Relaxed structures from a DFT study of these cases:
- a (111) superlattice of perovskite BaTiO3 and CaTiO3; 1 and 1 cation planes in turn, stress-free
- perovskite CaTiO3; stress-free

They can include metastable forms, forms that only their symmetry keeps from distorting, and reference structures, such as a clean host or a free molecule. Many lattices were held, and may come from another functional. Learned potentials proposed many of the starting structures, and made any amorphous part.

A crystal, started in the perovskite structure (BaCaTi2O6), loosely relaxed in PBEsol with the lattice free:
{"group": "Cm", "cell": {"a": 7.828, "b": 7.753, "c": 5.571, "beta": 133.68}, "sites": [["Ba", "2a", 0.0105, 0, 0.0171], ["Ca", "2a", 0.0668, 0.5, 0.0997], ["O", "2a", 0.4747, 0, 0.4333], ["O", "2a", 0.4996, 0.5, 0.5107], ["O", "4b", 0.2242, 0.275, 0.9771], ["O", "4b", 0.2347, 0.2544, 0.4786], ["Ti", "4b", 0.0175, 0.2528, 0.5294]]}

A crystal, started in the perovskite structure (BaCaTi2O6), relaxed in PBEsol with the lattice free:
{"group": "R3", "cell": {"a": 5.525, "c": 13.686}, "sites": [["Ba", "3a", 0, 0, 0.0026], ["Ca", "3a", 0, 0, 0.5192], ["O", "9b", 0.0035, 0.4463, 0.4947], ["O", "9b", 0.1477, 0.8103, 0.3247], ["Ti", "3a", 0, 0, 0.2558], ["Ti", "3a", 0, 0, 0.7573]]}

A crystal, started in the perovskite structure (BaCaTi2O6), relaxed in r2SCAN+rVV10 with the lattice free:
{"group": "R3", "cell": {"a": 5.539, "c": 13.697}, "sites": [["Ba", "3a", 0, 0, 0.0022], ["Ca", "3a", 0, 0, 0.517], ["O", "9b", 0.0039, 0.4498, 0.4951], ["O", "9b", 0.1489, 0.8124, 0.3252], ["Ti", "3a", 0, 0, 0.2559], ["Ti", "3a", 0, 0, 0.7571]]}

A crystal, started in the perovskite structure (BaCaTi2O6), relaxed in LDA with the lattice free:
{"group": "R3", "cell": {"a": 5.472, "c": 13.524}, "sites": [["Ba", "3a", 0, 0, 0.0021], ["Ca", "3a", 0, 0, 0.5182], ["O", "9b", 0.0024, 0.4432, 0.4953], ["O", "9b", 0.1481, 0.8098, 0.3254], ["Ti", "3a", 0, 0, 0.2546], ["Ti", "3a", 0, 0, 0.756]]}
